Relaxed structures from a DFT study of Ga on Ge's site next to interstitial F in Ge (Fd-3m)

They can include metastable forms and reference structures, such as a clean host or a free molecule. Learned potentials proposed many of the starting structures, and made any amorphous part.

A periodic cell (FGaGe255), relaxed in HSE06:
257
Lattice="-11.372 11.372 11.372 11.372 -11.372 11.372 11.372 11.372 -11.372" pbc="T T T"
Ge 8.526 8.525 -8.527
Ge 7.106 7.105 -7.105
Ge 12.792 7.108 -7.106
Ge 9.95 9.954 -7.11
Ge 7.119 12.802 -7.112
Ge 14.213 5.687 -5.685
Ge 5.685 8.53 -5.686
Ge 11.371 8.531 -5.687
Ge 8.532 11.376 -5.686
Ge 5.689 14.217 -5.688
Ge 12.79 4.267 -4.265
Ge 4.264 7.108 -4.264
Ge 9.95 7.109 -4.266
Ge 12.793 9.947 -4.26
Ge 7.108 9.953 -4.266
Ge 4.266 12.794 -4.268
Ge 5.695 5.686 -2.853
Ge 8.528 2.845 -2.843
Ge 14.21 2.848 -2.841
Ge 2.85 2.865 -2.846
Ge 11.37 5.688 -2.843
Ge 8.531 8.532 -2.845
Ge 14.213 8.527 -2.84
Ge 5.684 11.373 -2.845
Ge 2.844 14.214 -2.844
Ge 7.108 1.425 -1.418
Ge 12.792 1.439 -1.404
Ge 4.281 4.283 -1.417
Ge 9.948 4.267 -1.421
Ge 15.632 4.268 -1.422
Ge 1.431 7.11 -1.414
Ge 7.109 7.113 -1.422
Ge 12.792 7.106 -1.42
Ge 4.264 9.95 -1.424
Ge 9.953 9.953 -1.423
Ge 1.423 12.792 -1.422
Ge 7.107 12.795 -1.424
Ge 4.263 15.637 -1.422
Ge 1.422 18.477 -1.424
Ge 2.85 -0.003 0.022
Ge 8.528 0 0.002
Ge 14.21 0.002 0.005
Ge 5.689 2.847 0.004
Ge 17.049 2.84 -0.003
Ge 11.368 2.853 0.01
Ge 8.527 5.688 -0.001
Ge 14.213 5.688 0.003
Ge 2.916 5.754 -0.012
Ge 0.004 8.528 0.006
Ge 11.372 8.53 -0.001
Ge 5.723 8.57 0
Ge 2.843 11.371 -0.001
Ge 8.543 11.387 -0.003
Ge 0.001 14.212 0.001
Ge 5.685 14.216 -0.002
Ge 2.842 17.057 -0.001
F 0.373 3.676 0.832
Ge 12.79 -1.422 1.424
Ge 21.196 1.287 1.417
Ge 4.281 1.426 1.44
Ge 9.948 1.422 1.424
Ge 15.632 1.421 1.425
Ge 7.108 4.27 1.427
Ge 12.793 4.269 1.426
Ge 18.472 4.26 1.417
Ge -1.397 7.105 1.445
Ge 9.95 7.107 1.419
Ge 4.315 7.162 1.416
Ge 1.426 9.952 1.427
Ge 7.131 9.977 1.422
Ge -1.423 12.792 1.421
Ge 4.263 12.794 1.417
Ge 1.417 15.637 1.416
Ge -1.424 18.476 1.424
Ge 1.418 21.31 1.419
Ga 1.777 4.626 1.783
Ge 2.845 -2.846 2.846
Ge 14.213 -2.842 2.844
Ge 0.008 -0.003 2.836
Ge 5.695 -0.01 2.843
Ge 11.37 0 2.845
Ge 17.056 0.003 2.847
Ge 8.527 2.842 2.845
Ge 14.213 2.846 2.845
Ge -2.831 2.857 2.832
Ge 11.369 5.685 2.842
Ge 8.53 8.529 2.839
Ge -0.004 11.371 2.843
Ge 5.689 11.379 2.84
Ge -2.844 14.214 2.844
Ge 2.83 14.212 2.831
Ge 0.001 17.057 2.843
Ge 2.916 2.831 2.911
Ge 5.689 5.693 2.85
Ge 2.853 8.542 2.855
Ge 0.032 5.804 2.961
Ge 4.242 15.64 4.243
Ge 7.106 -4.262 4.262
Ge 12.792 -4.263 4.265
Ge 4.264 -1.421 4.265
Ge 9.95 -1.423 4.266
Ge 15.634 -1.419 4.267
Ge 1.431 1.429 4.267
Ge 7.109 1.421 4.27
Ge 12.792 1.423 4.263
Ge -1.397 4.288 4.262
Ge 4.315 4.259 4.319
Ge 9.95 4.262 4.264
Ge 15.638 4.265 4.265
Ge -4.262 7.107 4.264
Ge 7.112 7.11 4.267
Ge 12.795 7.1 4.257
Ge 9.952 9.945 4.256
Ge -1.426 9.953 4.267
Ge 4.27 9.963 4.268
Ge -4.267 12.796 4.266
Ge 1.415 12.794 4.262
Ge 7.104 12.799 4.257
Ge -1.421 15.636 4.262
Ge 1.427 7.205 4.362
Ge 8.526 -5.684 5.682
Ge 14.217 -5.683 5.683
Ge 5.685 -2.843 5.687
Ge 11.371 -2.844 5.688
Ge 2.835 -0.007 5.687
Ge 8.531 -0.002 5.689
Ge 14.213 0.003 5.684
Ge 0.004 2.849 5.685
Ge 5.723 2.843 5.727
Ge 11.372 2.842 5.687
Ge -2.845 5.68 5.685
Ge 2.853 5.698 5.699
Ge 8.53 5.682 5.686
Ge 14.216 5.686 5.687
Ge -5.685 8.529 5.686
Ge 5.684 8.528 5.685
Ge 11.368 8.513 5.67
Ge -2.846 11.375 5.687
Ge 2.836 11.377 5.687
Ge 8.519 11.361 5.67
Ge -5.686 14.217 5.688
Ge -0.002 14.216 5.686
Ge 5.65 14.212 5.652
Ge -2.839 17.057 5.682
Ge -0.006 8.594 5.751
Ge 4.262 -4.262 7.11
Ge 9.95 -4.267 7.111
Ge 7.108 -1.423 7.11
Ge 12.793 -1.417 7.104
Ge -1.418 1.426 7.106
Ge 4.264 1.419 7.107
Ge 9.953 1.42 7.11
Ge -4.267 4.268 7.11
Ge 1.426 4.27 7.109
Ge 7.132 4.265 7.134
Ge 12.795 4.263 7.107
Ge -7.107 7.108 7.108
Ge -1.426 7.11 7.11
Ge 4.27 7.111 7.12
Ge 9.952 7.099 7.102
Ge 7.102 9.947 7.104
Ge 12.795 9.923 7.08
Ge -4.266 9.952 7.109
Ge 1.421 9.992 7.149
Ge -7.107 12.796 7.112
Ge -1.423 12.797 7.11
Ge 4.251 12.798 7.102
Ge 9.937 12.783 7.083
Ge -4.258 15.639 7.103
Ge 7.048 15.645 7.052
Ge 8.432 14.189 8.435
Ge 5.684 -5.682 8.532
Ge 11.38 -5.693 8.526
Ge 8.531 -2.843 8.533
Ge 14.207 -2.842 8.522
Ge 0.001 0.002 8.527
Ge 5.684 -0.002 8.53
Ge 11.373 -0.002 8.531
Ge -2.844 2.844 8.527
Ge 2.843 2.842 8.528
Ge 8.543 2.84 8.544
Ge -5.688 5.687 8.532
Ge -0.004 5.686 8.528
Ge 5.689 5.683 8.536
Ge 11.373 5.683 8.528
Ge -8.529 8.53 8.531
Ge -2.846 8.53 8.532
Ge 2.836 8.53 8.534
Ge 8.519 8.513 8.518
Ge 11.356 11.327 8.484
Ge -5.685 11.375 8.532
Ge 5.662 11.359 8.516
Ge -0.004 11.399 8.557
Ge 9.824 -7.112 9.816
Ge 1.423 1.421 9.949
Ge -1.423 4.264 9.949
Ge 9.937 9.926 9.94
Ge 7.074 12.778 9.935
Ge 7.119 -4.269 9.959
Ge 4.266 -1.425 9.952
Ge 9.954 -1.424 9.955
Ge 7.107 1.419 9.952
Ge 4.263 4.26 9.951
Ge 9.958 4.264 9.958
Ge -4.267 7.109 9.953
Ge 1.415 7.105 9.952
Ge 7.104 7.1 9.956
Ge 4.251 9.945 9.955
Ge -7.107 9.955 9.953
Ge -1.423 9.953 9.954
Ge 10.991 -8.883 11.018
Ge 8.432 11.278 11.346
Ge 8.541 -5.697 11.386
Ge 5.689 -2.845 11.374
Ge 2.844 -0.001 11.371
Ge 8.528 -0.002 11.373
Ge 0.001 2.844 11.369
Ge 5.685 2.841 11.373
Ge -2.844 5.686 11.371
Ge 2.83 5.674 11.369
Ge 8.529 5.683 11.375
Ge -5.686 8.531 11.374
Ge -0.002 8.529 11.373
Ge 5.65 8.495 11.369
Ge 11.367 8.521 11.369
Ge 4.266 -4.264 12.794
Ge 1.423 -1.422 12.792
Ge 7.105 -1.419 12.797
Ge -1.414 1.429 12.793
Ge 4.263 1.421 12.794
Ge -4.266 4.266 12.791
Ge 1.416 4.259 12.794
Ge 7.106 4.262 12.795
Ge -7.109 7.108 12.791
Ge -1.421 7.105 12.793
Ge 4.242 7.086 12.797
Ge -4.258 9.946 12.796
Ge 7.048 9.895 12.802
Ge 5.686 -5.685 14.216
Ge 2.844 -2.842 14.215
Ge 8.527 -2.844 14.209
Ge 0.001 -0.001 14.212
Ge 5.684 0.003 14.216
Ge -2.843 2.846 14.212
Ge 2.842 2.842 14.214
Ge -5.688 5.686 14.212
Ge 0.001 5.686 14.214
Ge 5.684 5.683 14.215
Ge -2.839 8.525 14.214
Ge 4.265 -1.421 15.637
Ge 1.422 1.419 15.634
Ge -1.424 4.267 15.633
Ge 4.263 4.262 15.637
Ge -0.005 2.84 17.05
Ge 2.843 0.002 17.059
Ge 1.418 4.262 18.467
Ge 1.451 1.352 21.253

A periodic cell (FGaGe255), relaxed in r2SCAN:
257
Lattice="-11.3521 11.3521 11.3521 11.3521 -11.3521 11.3521 11.3521 11.3521 -11.3521" pbc="T T T"
Ge 7.093 7.091 -7.093
Ge 12.77 7.095 -7.094
Ge 9.933 9.936 -7.097
Ge 7.11 12.78 -7.101
Ge 14.189 5.676 -5.675
Ge 5.676 8.514 -5.677
Ge 11.352 8.515 -5.677
Ge 8.517 11.356 -5.677
Ge 5.681 14.192 -5.678
Ge 12.768 4.259 -4.257
Ge 4.258 7.095 -4.257
Ge 9.933 7.096 -4.259
Ge 7.096 9.935 -4.259
Ge 12.771 9.929 -4.254
Ge 4.26 12.771 -4.261
Ge 8.514 2.84 -2.838
Ge 14.186 2.843 -2.836
Ge 2.849 2.861 -2.843
Ge 5.687 5.677 -2.848
Ge 11.351 5.678 -2.838
Ge 8.516 8.516 -2.84
Ge 14.188 8.512 -2.835
Ge 5.675 11.352 -2.84
Ge 2.84 14.189 -2.84
Ge 7.097 1.422 -1.416
Ge 12.771 1.438 -1.4
Ge 4.275 4.275 -1.416
Ge 9.932 4.259 -1.418
Ge 15.606 4.26 -1.42
Ge 1.427 7.095 -1.412
Ge 7.097 7.101 -1.42
Ge 12.771 7.094 -1.418
Ge 4.256 9.931 -1.422
Ge 9.936 9.936 -1.421
Ge 1.421 12.77 -1.42
Ge 7.095 12.771 -1.422
Ge 4.257 15.609 -1.42
Ge 1.42 18.444 -1.422
Ge 2.849 -0.005 0.024
Ge 8.514 0 0.002
Ge 14.186 0.001 0.005
Ge 5.68 2.841 0.003
Ge 11.349 2.849 0.012
Ge 17.02 2.834 -0.004
Ge 2.901 5.732 -0.012
Ge 8.512 5.678 -0.001
Ge 14.189 5.677 0.003
Ge 0.005 8.512 0.006
Ge 5.709 8.55 0.001
Ge 11.352 8.514 -0.001
Ge 2.839 11.35 -0.002
Ge 8.527 11.365 -0.003
Ge 0.001 14.187 0
Ge 5.676 14.19 -0.003
Ge 2.838 17.027 -0.001
F 0.302 3.707 0.864
Ge 12.768 -1.42 1.421
Ge 21.16 1.282 1.412
Ge 4.275 1.422 1.437
Ge 9.932 1.419 1.422
Ge 15.606 1.418 1.422
Ge 7.096 4.261 1.424
Ge 12.771 4.262 1.425
Ge 18.443 4.251 1.413
Ge -1.389 7.089 1.444
Ge 4.301 7.142 1.412
Ge 9.933 7.094 1.416
Ge 1.424 9.934 1.424
Ge 7.117 9.956 1.419
Ge 4.256 12.771 1.415
Ge 1.414 15.609 1.412
Ge -1.421 18.443 1.422
Ge 1.417 21.272 1.417
Ga 1.762 4.612 1.774
Ge 2.841 -2.842 2.84
Ge 14.189 -2.838 2.839
Ge 0.008 -0.005 2.83
Ge 5.687 -0.01 2.839
Ge 11.351 0 2.84
Ge 17.027 0.003 2.842
Ge 8.512 2.837 2.84
Ge 14.189 2.84 2.84
Ge -2.821 2.852 2.825
Ge 5.678 5.681 2.844
Ge 11.35 5.676 2.839
Ge 2.849 8.528 2.85
Ge 8.515 8.513 2.834
Ge -0.003 11.351 2.838
Ge 5.68 11.359 2.835
Ge -2.838 14.189 2.838
Ge 2.825 14.187 2.825
Ge 0.002 17.027 2.838
Ge -2.841 19.861 2.84
Ge 2.901 2.825 2.894
Ge 0.042 5.8 2.962
Ge 9.934 9.927 4.248
Ge 4.234 15.612 4.234
Ge 7.093 -4.255 4.254
Ge 12.77 -4.256 4.257
Ge 4.258 -1.419 4.258
Ge 9.933 -1.421 4.258
Ge 15.608 -1.417 4.259
Ge 1.427 1.426 4.258
Ge 7.097 1.418 4.263
Ge 12.771 1.42 4.256
Ge 4.3 4.25 4.304
Ge -1.389 4.282 4.252
Ge 9.933 4.254 4.257
Ge 15.612 4.257 4.257
Ge -4.253 7.094 4.256
Ge 7.098 7.096 4.258
Ge 12.774 7.089 4.252
Ge -1.423 9.935 4.26
Ge 4.264 9.946 4.26
Ge -4.259 12.773 4.258
Ge 1.413 12.772 4.254
Ge 7.093 12.776 4.25
Ge -1.417 15.609 4.254
Ge 1.429 7.198 4.36
Ge 5.639 14.187 5.641
Ge 14.193 -5.674 5.672
Ge 5.676 -2.839 5.677
Ge 11.351 -2.839 5.677
Ge 2.83 -0.007 5.675
Ge 8.516 -0.002 5.679
Ge 14.188 0.003 5.674
Ge 0.005 2.844 5.674
Ge 5.709 2.839 5.712
Ge 11.352 2.837 5.677
Ge -2.838 5.669 5.673
Ge 2.849 5.688 5.69
Ge 8.515 5.671 5.675
Ge 14.192 5.675 5.676
Ge -5.674 8.513 5.675
Ge 5.674 8.513 5.675
Ge 11.349 8.501 5.663
Ge -0.007 8.582 5.744
Ge 8.506 11.34 5.66
Ge -2.84 11.355 5.676
Ge 2.831 11.357 5.676
Ge -5.675 14.192 5.677
Ge -0.001 14.191 5.676
Ge -2.834 17.027 5.672
Ge 7.034 15.618 7.038
Ge 4.256 -4.255 7.097
Ge 9.933 -4.26 7.098
Ge 7.096 -1.422 7.097
Ge 12.771 -1.416 7.092
Ge -1.414 1.423 7.092
Ge 4.256 1.416 7.093
Ge 9.936 1.417 7.098
Ge -4.258 4.261 7.097
Ge 1.424 4.262 7.096
Ge 7.116 4.257 7.118
Ge 12.773 4.255 7.094
Ge -7.094 7.096 7.095
Ge -1.423 7.097 7.097
Ge 4.264 7.098 7.108
Ge 9.934 7.086 7.089
Ge -4.257 9.934 7.096
Ge 7.09 9.929 7.091
Ge 12.772 9.911 7.073
Ge 1.419 9.976 7.139
Ge -7.093 12.773 7.099
Ge -1.42 12.774 7.097
Ge 4.244 12.775 7.089
Ge 9.921 12.76 7.071
Ge -4.25 15.611 7.09
Ge 8.416 14.164 8.417
Ge 5.675 -5.672 8.518
Ge 11.36 -5.685 8.51
Ge 8.518 -2.839 8.518
Ge 14.182 -2.839 8.507
Ge 0.002 0.001 8.512
Ge 5.675 -0.003 8.514
Ge 11.354 -0.002 8.516
Ge -2.839 2.838 8.511
Ge 2.839 2.836 8.512
Ge 8.527 2.835 8.527
Ge -5.677 5.677 8.516
Ge -0.003 5.676 8.513
Ge 5.68 5.673 8.521
Ge 11.354 5.672 8.513
Ge -8.513 8.515 8.516
Ge -2.84 8.514 8.517
Ge 2.831 8.514 8.519
Ge 8.506 8.498 8.502
Ge 5.652 11.339 8.501
Ge 11.339 11.317 8.479
Ge -5.673 11.355 8.517
Ge -0.003 11.381 8.543
Ge 9.807 -7.103 9.795
Ge 7.11 -4.263 9.943
Ge 4.26 -1.423 9.934
Ge 9.938 -1.422 9.938
Ge 1.421 1.418 9.932
Ge 7.095 1.416 9.934
Ge -1.42 4.256 9.931
Ge 4.256 4.252 9.934
Ge 9.94 4.256 9.939
Ge -4.259 7.096 9.935
Ge 1.413 7.092 9.934
Ge 7.093 7.088 9.938
Ge -7.093 9.936 9.935
Ge -1.42 9.935 9.936
Ge 4.244 9.926 9.937
Ge 9.921 9.909 9.923
Ge 7.061 12.754 9.917
Ge 10.973 -8.861 11.005
Ge 0.001 2.838 11.349
Ge 2.826 5.663 11.349
Ge 5.64 8.479 11.349
Ge 11.349 8.505 11.349
Ge 8.417 11.256 11.326
Ge 8.531 -5.69 11.366
Ge 5.681 -2.841 11.354
Ge 2.84 -0.002 11.351
Ge 8.513 -0.003 11.352
Ge 5.676 2.835 11.352
Ge -2.838 5.676 11.351
Ge 8.515 5.672 11.355
Ge -5.675 8.515 11.355
Ge -0.001 8.514 11.353
Ge 4.26 -4.257 12.771
Ge 1.421 -1.421 12.769
Ge 7.094 -1.417 12.775
Ge -1.412 1.425 12.77
Ge 4.257 1.417 12.771
Ge 9.932 1.417 12.77
Ge -4.258 4.257 12.768
Ge 1.414 4.25 12.771
Ge 7.094 4.254 12.772
Ge -7.095 7.095 12.769
Ge -1.417 7.092 12.771
Ge 4.234 7.072 12.774
Ge -4.25 9.928 12.774
Ge 7.035 9.877 12.78
Ge 5.678 -5.676 14.19
Ge 2.84 -2.838 14.19
Ge 8.514 -2.842 14.183
Ge 0.002 -0.002 14.187
Ge 5.675 0.002 14.191
Ge -2.837 2.841 14.186
Ge 2.838 2.836 14.189
Ge -5.678 5.675 14.186
Ge 0.002 5.675 14.189
Ge 5.674 5.672 14.19
Ge -2.834 8.51 14.189
Ge 4.259 -1.419 15.61
Ge 1.42 1.416 15.606
Ge -1.421 4.259 15.606
Ge 4.257 4.254 15.609
Ge 2.839 0.001 17.029
Ge -0.004 2.834 17.019
Ge -2.841 5.677 17.023
Ge 1.417 4.255 18.434
Ge 1.456 1.362 21.229
